Na adatom on Fe(100) / transition-state theory on r2SCAN+rVV10 with RPBE's prefactor (remark: this method missed its lab check on barriers; only a scale, as the barrier is under 3 kT) / hopping rate per path in the easiest direction at 25 °C: 1e+11 s⁻¹ / hopping rate per path in the easiest direction at 100 °C: 1.8e+11 s⁻¹ / hopping rate per path in the easiest direction at 250 °C: 3.4e+11 s⁻¹ / hopping rate per path in the easiest direction at 400 °C: 4.8e+11 s⁻¹
a single Ir adatom on monolayer MoSe2 / transition-state theory on r2SCAN+rVV10 (remark: this method missed its lab check on barriers) / hopping rate per path in the easiest direction at 25 °C: 1.1e-07 s⁻¹ / hopping rate per path in the easiest direction at 100 °C: 0.0011 s⁻¹ / hopping rate per path in the easiest direction at 250 °C: 39 s⁻¹ / hopping rate per path in the easiest direction at 400 °C: 13000 s⁻¹
isolated Y adatom on H-covered Ru(0001) (1 ML H, fcc sites) / transition-state theory on rev-vdW-DF2 with r2SCAN+rVV10's prefactor (remark: the same calculation in r2SCAN+rVV10 missed its lab check on barriers; the adatom is metastable, as it's lower once it enters or rearranges the surface) / hopping rate per path in the easiest direction at 25 °C: 3600 s⁻¹ / hopping rate per path in the easiest direction at 100 °C: 200000 s⁻¹ / hopping rate per path in the easiest direction at 250 °C: 1.9e+07 s⁻¹ / hopping rate per path in the easiest direction at 400 °C: 2.5e+08 s⁻¹
single Ni atom adsorbed on Ta(110) at a biaxial strain of −3% / transition-state theory on r2SCAN+rVV10 (remark: not checked against measurements) / hopping rate per path in the easiest direction at 25 °C: 23000 s⁻¹ / hopping rate per path in the easiest direction at 100 °C: 900000 s⁻¹ / hopping rate per path in the easiest direction at 250 °C: 5.8e+07 s⁻¹ / hopping rate per path in the easiest direction at 400 °C: 5.9e+08 s⁻¹
a single Ge adatom on TiN(111), with a full layer of NH in the places of the next N / transition-state theory on rev-vdW-DF2 with r2SCAN+rVV10's prefactor (remark: the same calculation in r2SCAN+rVV10 missed its lab check on barriers; an idealized termination) / hopping rate per path in the easiest direction at 25 °C: 2400 s⁻¹ / hopping rate per path in the easiest direction at 100 °C: 180000 s⁻¹ / hopping rate per path in the easiest direction at 250 °C: 2.4e+07 s⁻¹ / hopping rate per path in the easiest direction at 400 °C: 3.6e+08 s⁻¹
a single Ag adatom on Au(111) under 1.5% of biaxial compression / transition-state theory on PBEsol with r2SCAN+rVV10's prefactor (remark: not checked against measurements) / hopping rate per path in the easiest direction at 25 °C: 5.4e+10 s⁻¹
single Mo adatom on Al(111) with Ru in a quarter of its top layer / transition-state theory on PBEsol with r2SCAN+rVV10's prefactor (remark: not checked against measurements; a lower route may have been missed; a lower site may have been missed; the adatom is metastable, as it's lower once it enters or rearranges the surface; the adatom is partly embedded, or the surface buckles under it; functionals disagree on its spin; the added element's arrangement is assumed) / hopping rate per path in the easiest direction at 25 °C: 1.4e-32 s⁻¹ / hopping rate per path in the easiest direction at 100 °C: 1.4e-23 s⁻¹ / hopping rate per path in the easiest direction at 250 °C: 2.5e-13 s⁻¹ / hopping rate per path in the easiest direction at 400 °C: 1.2e-07 s⁻¹
one chromium atom adsorbed on a 1T-phase SnS2 monolayer / transition-state theory on PBEsol with r2SCAN+rVV10's prefactor (remark: the same calculation in r2SCAN+rVV10 missed its lab check on barriers; a closer site of lower spin may have been missed; the program warned about an electronic state) / hopping rate per path in the easiest direction at 25 °C: 1.8e-09 s⁻¹ / hopping rate per path in the easiest direction at 100 °C: 4.4e-05 s⁻¹ / hopping rate per path in the easiest direction at 250 °C: 4.4 s⁻¹ / hopping rate per path in the easiest direction at 400 °C: 2700 s⁻¹
In adatom on Cu(110) / transition-state theory on RPBE with r2SCAN+rVV10's prefactor (remark: the same calculation in r2SCAN+rVV10 missed its lab check on barriers; only a scale, as the barrier is under 3 kT) / hopping rate per path in the easiest direction at 400 °C: 1e+11 s⁻¹
isolated Pd adatom on clean m-HfO2(-111) / transition-state theory on HSE06//r2SCAN+rVV10 with r2SCAN+rVV10's prefactor (remark: the same calculation in r2SCAN+rVV10 missed its lab check on barriers) / hopping rate per path in the easiest direction at 25 °C: 600000 s⁻¹ / hopping rate per path in the easiest direction at 100 °C: 1.4e+07 s⁻¹ / hopping rate per path in the easiest direction at 250 °C: 4.9e+08 s⁻¹ / hopping rate per path in the easiest direction at 400 °C: 3.6e+09 s⁻¹
isolated Fe adatom on the bare TaC(100) surface / transition-state theory on r2SCAN+rVV10 (remark: this method missed its lab check on barriers) / hopping rate per path in the easiest direction at 25 °C: 24000 s⁻¹ / hopping rate per path in the easiest direction at 100 °C: 840000 s⁻¹ / hopping rate per path in the easiest direction at 250 °C: 4.8e+07 s⁻¹ / hopping rate per path in the easiest direction at 400 °C: 4.6e+08 s⁻¹
Zn adatom/4H-SiC(0001):H (one H on each outermost Si) / transition-state theory on rev-vdW-DF2 (remark: the same calculation in r2SCAN+rVV10 missed its lab check on barriers; a barrier under about 0.01 eV isn't resolved; the prefactor is assumed, and may be tenfold off; only a scale, as the barrier is under 3 kT) / hopping rate per path in the easiest direction at 25 °C: 6e+12 s⁻¹ / hopping rate per path in the easiest direction at 100 °C: 7.5e+12 s⁻¹ / hopping rate per path in the easiest direction at 250 °C: 1.1e+13 s⁻¹ / hopping rate per path in the easiest direction at 400 °C: 1.4e+13 s⁻¹
Bi adatom on Hf(0001) / transition-state theory on RPBE with PBEsol's prefactor (remark: the same calculation in r2SCAN+rVV10 missed its lab check on barriers; the slab's magnetism may be an artefact) / hopping rate per path in the easiest direction at 25 °C: 6.4e+09 s⁻¹ / hopping rate per path in the easiest direction at 100 °C: 1.8e+10 s⁻¹
single Al atom adsorbed on Ag(111) at a biaxial strain of −3% / transition-state theory on r2SCAN+rVV10 (remark: not checked against measurements; only a scale, as the barrier is under 3 kT) / hopping rate per path in the easiest direction at 25 °C: 2.6e+11 s⁻¹ / hopping rate per path in the easiest direction at 100 °C: 4.1e+11 s⁻¹ / hopping rate per path in the easiest direction at 250 °C: 6.9e+11 s⁻¹ / hopping rate per path in the easiest direction at 400 °C: 9.1e+11 s⁻¹
isolated Al adatom on the bare RuO2(110) surface / transition-state theory on RPBE with rev-vdW-DF2's prefactor (remark: the same calculation in r2SCAN+rVV10 missed its lab check on barriers; the slab's magnetism may be an artefact) / hopping rate per path in the easiest direction at 25 °C: 810000 s⁻¹ / hopping rate per path in the easiest direction at 100 °C: 3.2e+07 s⁻¹ / hopping rate per path in the easiest direction at 250 °C: 2.2e+09 s⁻¹ / hopping rate per path in the easiest direction at 400 °C: 2.3e+10 s⁻¹
S adatom on Ti(0001) / transition-state theory on RPBE (remark: the same calculation in r2SCAN+rVV10 missed its lab check on barriers; the prefactor is assumed, and may be tenfold off; only a scale, as the barrier is under 3 kT) / hopping rate per path in the easiest direction at 400 °C: 8.2e+11 s⁻¹